First-principles data

Q: What does r2SCAN give for Ce₂Cu₅Zn₂ (R3̄m)?
A: The net spin moment is 0.11 μB per atom.

Q: What does r2SCAN+rVV10 give for C₁₆H₂₂N₈O (C2)?
A: The C 2p PDOS per atom integrated over occupied states is 2.7, the occupied C 2p band center relative to the valence band maximum is -5.29 eV, the H 1s PDOS per atom integrated over occupied states is 0.6, the occupied H 1s band center relative to the valence band maximum is -6.04 eV, the O 2p PDOS per atom integrated over occupied states is 5.1 and the occupied O 2p band center relative to the valence band maximum is -4.04 eV.

Q: What does r2SCAN give for Ba₂NbSbO₆ (Pmmn)?
A: The E_hull is 90 meV per atom, the cohesion energy is 5.71 eV atom⁻¹, the D_calc is 5.99 g/cm3 and the SOC-corrected formation energy is -2.692 eV atom⁻¹.

Task: estimate the r2SCAN+U shifted to the HSE06 gap result for Ca₆MoO₈ (I4/mmm).
Answer: absorption coefficient at 589 nm from direct transitions 0.0058 per μm and ideal solar cell efficiency for a 0.5 μm thick absorber with direct absorption only 1.1 %

Task: estimate the r2SCAN result for Ni2Rh3Pt (C2/m).
Answer: DOS at the Fermi level (SOC included) 1.18 per eV per atom and E_coh with spin-orbit coupling 5.01 eV atom⁻¹

Q: What does r2SCAN+rVV10 shifted to the HSE06 gap give for C₁₄H₁₁KO₄ (C2/c)?
A: The RI (long-wavelength limit) is 1.76, the electronic dielectric constant is 3.09, the index of refraction at 589 nm is 1.80, the Δn(λ → ∞) is 0.342, the birefringence at a wavelength of 589 nm is 0.385 and the constringence is 23.

Q: What does r2SCAN+rVV10 give for Cs2ThSe3 (C2/m)?
A: The E_hull is 0.0 meV per atom, the cohesion energy is 4.49 eV atom⁻¹, the D_calc is 5.43 g/cm3 and the SOC-corrected formation energy is -1.822 eV atom⁻¹.

Task: estimate the r2SCAN result for LiCaMgSiN₃ (C2/m).
Answer: Li-site V_zz -0.29 ×10²¹ V/m², lithium electric field gradient (EFG) asymmetry parameter 0.88, magnitude of the Li quadrupole coupling constant 0.283 MHz, position of the highest-frequency peak in the lithium NQR spectrum 0.159 MHz, Ca-site V_zz -2.81 ×10²¹ V/m² and calcium electric field gradient (EFG) asymmetry parameter 0.28

Q: What does r2SCAN+rVV10 give for PmSeCl (P21/m)?
A: The volume per atom is 28.0 Å³ per atom.

Task: estimate the r2SCAN result for CsRb2RuF6 (Pmmn).
Answer: calculated band-gap energy 0.83 eV

Q: What does r2SCAN give for Ti₆As₂O (C2/m)?
A: The As-site V_zz is 4.56 ×10²¹ V/m², the arsenic electric field gradient (EFG) asymmetry parameter is 0.14, the magnitude of the As quadrupole coupling constant is 34.3 MHz, the position of the highest-frequency peak in the arsenic NQR spectrum is 17.2 MHz, the O-site V_zz is 2.41 ×10²¹ V/m² and the oxygen electric field gradient (EFG) asymmetry parameter is 0.48.

Task: estimate the r2SCAN+rVV10 result for HgGeI₄ (C2/m).
Answer: E_hull 26 meV per atom, cohesion energy 2.06 eV atom⁻¹, D_calc 6.04 g/cm3 and SOC-corrected formation energy -0.282 eV atom⁻¹

Q: What does r2SCAN give for Li₅NIBr (Imm2)?
A: The calculated band-gap energy is 2.81 eV.

Task: estimate the r2SCAN result for Ti3TaAl2 (P-3m1).
Answer: product of resistivity and electron mean free path along the least favourable axis 17.4 ×10⁻¹⁶ Ω m²

Task: estimate the HSE06 result for BaSbSe₂F (P4/nmm).
Answer: calculated minimum vertical gap between the valence and conduction bands 0.31 eV, calculated band gap including spin-orbit coupling 0.19 eV and calculated direct band gap with SOC 0.19 eV

Q: What does r2SCAN give for K₂TiSi₃O₉ (R3)?
A: The conduction-band density-of-states effective mass is 24 m₀, the effective density of states in the conduction band at 300 K is 3e+21 cm^-3, the energy of the next conduction band above the lowest one is 0.00 eV, the m_h* is 8.7 m₀, the m*_DOS,h is 11 m₀ and the effective valence band density of states (300 K) is 9e+20 cm^-3.

Task: estimate the r2SCAN result for arsenopyrite-type FeAsTe.
Answer: mean atoms-in-molecules (AIM) charge on Fe 0.27 e, mean atoms-in-molecules (AIM) charge on As -0.20 e and mean atoms-in-molecules (AIM) charge on Te -0.07 e

Q: What does r2SCAN give for LaIrSiP (P4/nmm)?
A: The P 3p PDOS per atom integrated over occupied states is 3.8 and the occupied P 3p band center relative to the Fermi level is -2.73 eV.

Q: What does r2SCAN+rVV10 give for TlCa₂BiCl₈ (P2/m)?
A: The calculated direct band gap with SOC is 2.12 eV.

Q: What does r2SCAN+U give for Eu₂Co₃O₈ (C2/m)?
A: The Co–O nearest-neighbor distance is 1.87 Å and the Eu–O nearest-neighbor distance is 2.17 Å.

Q: What does r2SCAN+rVV10 give for CaLa₂SbN (P4/mmm) (remark: metallic, and in good metals electrons carry most of the heat)?
A: The Pugh's ratio B/G is 1.75, the longitudinal sound velocity is 4.68 km/s, the transverse sound velocity is 2.66 km/s, the Debye-averaged speed of sound is 2.96 km/s, the Θ_D is 302 K and the minimum lattice thermal conductivity κ_min is 0.65 W m⁻¹ K⁻¹.

Task: estimate the r2SCAN+rVV10 result for C₆H₅N₂O₆Rb (P2₁/c).
Answer: conduction-band density-of-states effective mass 9.9 m₀, effective density of states in the conduction band at 300 K 7.8e+20 cm^-3, energy of the next conduction band above the lowest one 0.00 eV, m_h* 27 m₀, m*_DOS,h 20 m₀ and effective valence band density of states (300 K) 2.2e+21 cm^-3

Q: What does r2SCAN give for Ba₂RhPtGa₆ (R3̄m)?
A: The Ba 5d PDOS at E_F (states/eV/Ba atom) is 0.26, the Rh 4d PDOS at E_F (states/eV/Rh atom) is 0.53, the Pt 5d PDOS at E_F (states/eV/Pt atom) is 0.18, the Ga 4s PDOS at E_F (states/eV/Ga atom) is 0.029 and the Ga 4p PDOS at E_F (states/eV/Ga atom) is 0.34.

Q: What does r2SCAN + SOC give for Fe5Co2 (I4/mmm)?
A: The Co orbital moment for magnetization along the c axis is 0.066 Bohr magnetons and the Co orbital moment for magnetization along the a axis is 0.067 Bohr magnetons.